[RPBE//rev-vdW-DF2] step in which adsorbed CH2 and adsorbed O react to give adsorbed CH and adsorbed OH on Mo(111) (remark: not checked against measurements): energy of reaction with all species adsorbed separately = 0.05 eV